Computed values

Task: estimate the LAK on r2SCAN geometries result for an O atom (bonded to 3 Ga and 1 Zn; to 2 Ga and 1 Zn without the defect; 2.73 Å from the defect) at an O vacancy holding two H (charge 0; as two H on metals; the missing O was bonded to 2 In and 2 Zn; nearest metals In at 1.9 Å, In at 2.2 Å, Zn at 2.3 Å, Zn at 2.3 Å and Ga at 3.4 Å) in low-density non-crystalline InGaZnO4 (mass density 5.24 g/cm³) (remark: such values missed their lab check; a learned potential made the glass).
Answer: quadrupole coupling C_Q of ¹⁷O 3.24 MHz